Formula, Space group, System, Functional, Remark, Result
monoclinic ordered Cd0.75Hg0.25Se, #6, "(100) biaxial strain, ε = -2.4%", DFT (r2SCAN), -, a 7.259 angstrom; cell parameter along the b axis 4.251 angstrom; lattice constant c 7.351 angstrom; mass density 6.251 g/cm3; average nearest-neighbour interatomic distance 2.637 angstrom; smallest first-neighbour distance of selenium 2.633 angstrom
BaPtAl2, Cmcm, -, DFT (r2SCAN), doubtful: it includes the strain energy of another functional's geometry, ΔEf -0.86 eV per atom